Computed values

HSE gives a pair made of B substituting for Mg and an O vacancy defect in rock-salt MgO (charge 0, spin 1/2, about Cs symmetry, nucleus: Mg with 5 O at 2.04 to 2.11 Å, 3.9 Å from the atom with the most spin) a quadrupole coupling eQVzz/h of ²⁵Mg of 2.34 MHz, a field-gradient asymmetry η of 0.01, a net spin on the atom (in its Voronoi cell) of 0.112 electrons, a net s spin on the atom (in its PAW sphere) of 0.011 electrons, a net p spin on the atom (in its PAW sphere) of 0.010 electrons and a net d spin on the atom (in its PAW sphere) of 0.003 electrons.